- SnBi in Cmce, (001) surface, 13.0 Å film: DFT-PBE (remark: doubtful: it includes the strain energy of another functional's geometry) surface energy γ 0.39 J/m2
- TaNbN2 in Imm2, (100) surface, 8.8 Å film: WC (remark: doubtful: it includes the strain energy of another functional's geometry) surface energy γ 3.48 J/m2